Computed values

Calculations on an O atom (bonded to 3 In and 1 Ga; 2.62 Å from the defect) at an O vacancy holding one H (charge +1; as H on metal; the missing O was bonded to 2 In and 2 Zn; nearest metals In at 1.9 Å, In at 2.4 Å, Zn at 2.8 Å, Zn at 2.8 Å and Zn at 3.0 Å) in a-InGaZnO₄ obtained at a quenching rate of 270 K ps⁻¹ with r2SCAN (remark: not checked against measurements; a learned potential made the glass; without the cell's charged background, about 0.2 eV higher per unit of positive charge; with the core hole its sign may differ) yield an O 1s binding energy shift in the initial-state approximation, relative to the O mean in the pristine film of 1.00 eV and an initial-state chemical shift of the O 1s XPS binding energy from the same atom's defect-free value of 0.00 eV.

Calculations on an In atom (neighbours O at 2.17, 2.18, 2.18, 2.23, 2.25 and 2.27 Å; nearest metal In at 3.08 Å; 4.69 Å from the defect) at an O vacancy (charge +1; the missing O was bonded to 3 In; nearest metals In at 2.0 Å, In at 2.2 Å, In at 2.3 Å, In at 3.1 Å and In at 3.6 Å) in amorphous indium gallium zinc oxide with an atomic ratio of In:Ga:Zn = 10:1:1 with HSE06 on r2SCAN geometries (remark: not checked against measurements; a learned potential made the glass; it may ionize in a larger cell; this method's Ga and In couplings were 30 to 70% too small in two measured radicals; the isotropic part lacks core polarization; this form is never the stable one in HSE06) yield a ¹¹⁵In isotropic hyperfine coupling constant of 138 MHz, a smallest-magnitude principal value of the ¹¹⁵In hyperfine tensor of 137 MHz, an A_mid(¹¹⁵In) (hyperfine principal value of intermediate magnitude) of 138 MHz and a principal value of A(¹¹⁵In) with the largest magnitude of 140 MHz.

With r2SCAN+rVV10, we obtain for Mn3 cluster adsorbed on monolayer MoS₂ (most favorable lying-down configuration) (remark: its magnetic state differs between methods) a minimum Mn–Mn distance within the cluster of 2.71 angstrom, a shortest distance to a surface S atom of 2.28 angstrom, an overall charge state of the cluster from Bader charge analysis of 1.93 e, a cluster net spin magnetic moment from Hirshfeld analysis of 4.0 Bohr magnetons and a metal–support adhesion energy of the whole cluster, with the free cluster held in its adsorbed shape (positive if bound) of 3.00 eV.

With r2SCAN+rVV10, we obtain for a 2-atom Pt cluster on TiN(111) terminated by a complete NH layer at the positions of the next N layer (no chemical reaction with the support) (remark: this method missed its lab check; rests on an intact structure that is metastable against reacting with the surface; an idealized termination) an energy of the heaped or upright form less the flat-lying form of -0.65 eV.

With optB88-vdW//rev-vdW-DF2, we obtain for CH₃Cl* -> CH₃* + Cl* on PtSi(011) with Si termination, in the b < a < c setting (remark: not checked against measurements) a ΔE_rxn (species adsorbed separately) of -2.63 eV.

With rev-vdW-DF2, we obtain for pseudomorphic Ti on Ag(111) (remark: the same calculation in r2SCAN+rVV10 missed its lab check on wetting) a film growth energy per atom for ML 1 with unstrained bulk metal as the reference (negative sign = wetting) of 0.72 eV, a formation energy per atom of monolayer 2 relative to the unstrained bulk metal of -0.22 eV, a formation energy per atom of monolayer 3 relative to the unstrained bulk metal of 0.07 eV, a surface energy change Δγ at 1 ML, with the film metal referenced to its bulk of 1.58 J m-2, a cohesive energy per atom of the first monolayer on the substrate, including film–substrate bonding, vs. free atoms (positive = bound) of 4.66 eV and a ΔE_bury per atom (first ML beneath one substrate layer) of -0.59 eV.

Calculations on a N–Cu defect pair (N_O–Cuᵢ) in α-quartz silicon(IV) oxide in P3₂21, trigonal (charge -1, spin 1/2, about C1 symmetry, nucleus: N with 2 Si at 1.64 Å and 1 Cu at 1.90 Å, part of the defect, 1.9 Å from the atom with the most spin) with HSE06 (remark: this charge is never the stable one) yield a ¹⁴N HFC principal value A_ii (lowest in magnitude) of 11.2 MHz, an intermediate-magnitude principal value of the ¹⁴N hyperfine tensor of 11.3 MHz, a largest-magnitude principal component of the nitrogen-14 hyperfine interaction of 16.3 MHz and a core spin-polarisation contribution to the ¹⁴N Fermi contact term of -1.23 MHz.

With rev-vdW-DF2, we obtain for MoO₂Br₂(ads) → MoO₂Br(ads) + Br(ads) on Mo(110) at a NH precoverage of 7.1 nm⁻² (cell cross-section 1.12 nm^2) (remark: this method missed its lab check on clean surfaces' barriers; the layer has a lower arrangement that the search missed; the layer rearranges into a higher form than its reference, and a lower one may exist; the search may have missed a lower arrangement of the layer) an E_TS relative to the gas-phase reactant of -4.24 eV and a change in transition-state energy from the clean surface, with both energies relative to the gas of 0.94 eV.